Computed values

NaCuS (Pnma) | r2SCAN+rVV10 with independent particles and HSE06's gap, where absorption reaches 1 per μm (remark: by direct transitions alone, 0.28 eV above the indirect gap) | optical absorption edge taken at α = 1 μm⁻¹ 2.80 eV
SiBr2 (Pnma) | an independent-particle absorption spectrum (r2SCAN, shifted to HSE06's gap) (remark: by direct transitions alone, 0.10 eV above the indirect gap) | optical absorption edge taken at α = 1 μm⁻¹ 2.62 eV
monoclinic W$_{5}$Cu$_{6}$S$_{10}$Br$_{6}$ (Cm) | r2SCAN+rVV10 with independent particles and HSE06's gap, where absorption reaches 1 per μm (remark: by direct transitions alone, 0.48 eV above the indirect gap) | optical absorption edge taken at α = 1 μm⁻¹ 2.67 eV
orthorhombic NaSbBr$_{4}$ (Pnna) | r2SCAN+rVV10 with independent particles and HSE06's gap, where absorption reaches 1 per μm | optical absorption edge taken at α = 1 μm⁻¹ 3.32 eV
hexagonal PdBaNaH$_{3}$ (P6$_{3}$/mmc) | r2SCAN with independent particles and r2SCAN's gap, where absorption reaches 1 per μm (remark: by direct transitions alone, 0.51 eV above the indirect gap) | optical absorption edge taken at α = 1 μm⁻¹ 2.35 eV
Rb2TeI4Cl2 (I4/mmm), gap: HSE06, wavelength: 589, thickness: 500 | r2SCAN with independent particles and HSE06's gap, where absorption reaches 1 per μm (remark: by direct transitions alone, 0.39 eV above the indirect gap) | optical absorption edge taken at α = 1 μm⁻¹ 2.45 eV
tetragonal NbLi$_{3}$S$_{4}$ (I$\bar{4}$2m) | r2SCAN with independent particles and HSE06's gap, where absorption reaches 1 per μm (remark: by direct transitions alone, 0.19 eV above the indirect gap) | optical absorption edge taken at α = 1 μm⁻¹ 3.59 eV
monoclinic TaMg$_{5}$O$_{3}$N$_{3}$ (Cm), gap: HSE06, wavelength: 1550, thickness: 500 | r2SCAN+rVV10 with independent particles and HSE06's gap, where absorption reaches 1 per μm (remark: by direct transitions alone, 0.08 eV above the indirect gap) | optical absorption edge taken at α = 1 μm⁻¹ 2.22 eV
monoclinic Al$_{3}$AsSe$_{3}$ (Cm) | r2SCAN+rVV10 with independent particles and HSE06's gap, where absorption reaches 1 per μm (remark: 1.10 eV above the gap) | optical absorption edge taken at α = 1 μm⁻¹ 3.08 eV
tetragonal MgLi$_{2}$GeS$_{4}$ (P$\bar{4}$2m), gap: own, wavelength: 589, thickness: 500 | r2SCAN with independent particles and r2SCAN's gap, where absorption reaches 1 per μm (remark: by direct transitions alone, 0.62 eV above the indirect gap) | optical absorption edge taken at α = 1 μm⁻¹ 4.15 eV
orthorhombic ZrCuCsSe$_{3}$ (Cmcm), gap: own, wavelength: 589, thickness: 500 | r2SCAN+rVV10 with independent particles and r2SCAN+rVV10's gap, where absorption reaches 1 per μm | optical absorption edge taken at α = 1 μm⁻¹ 0.57 eV
orthorhombic Cu$_{2}$GeS$_{3}$ (Cmc2$_{1}$) | an independent-particle absorption spectrum (r2SCAN, shifted to HSE06's gap) | optical absorption edge taken at α = 1 μm⁻¹ 1.52 eV | high-frequency dielectric constant ε$_{∞}$ in the independent-particle approximation 8.73 | static birefringence Δn (IPA) 0.128 | n(0) (IPA) 2.96 | spread in the absorption edge across light polarizations 0.05 eV | computed blueshift of the optical absorption onset from the electronic band gap 0.02 eV
monoclinic Zn$_{2}$P$_{2}$S$_{6}$ (C2/m) | r2SCAN+rVV10 with independent particles and HSE06's gap, where absorption reaches 1 per μm (remark: by direct transitions alone, 0.46 eV above the indirect gap) | optical absorption edge taken at α = 1 μm⁻¹ 3.64 eV
beta-SnF$_{2}$ | r2SCAN with independent particles and HSE06's gap, where absorption reaches 1 per μm (remark: by direct transitions alone, 0.70 eV above the indirect gap) | optical absorption edge taken at α = 1 μm⁻¹ 4.91 eV
Zn2SiO4 (I-42d), gap: HSE06, wavelength: 589, thickness: 500 | r2SCAN with independent particles and HSE06's gap, where absorption reaches 1 per μm (remark: by direct transitions alone, 0.25 eV above the indirect gap) | optical absorption edge taken at α = 1 μm⁻¹ 4.99 eV
tetragonal SnZn$_{2}$GeAs$_{4}$ (I$\bar{4}$) | r2SCAN with independent particles and r2SCAN's gap, where absorption reaches 1 per μm | optical absorption edge taken at α = 1 μm⁻¹ 0.64 eV